DFT results

Ge dangling bond (backed by two Si and one Ge) with N in place of the Ge near the interface of SiO2 on relaxed Si0.5Ge0.5(001), in the Si<sub>0.5</sub>Ge<sub>0.5</sub>, 1.4 Å away from interface 1 / DFT-HSE06 (remark: one site in one model; not checked against measurements) / passivation reaction energy (negative if exothermic) exchanging atoms with N2 molecules and Ge (Fermi level at mid-gap of Si0.5Ge0.5): -0.57 eV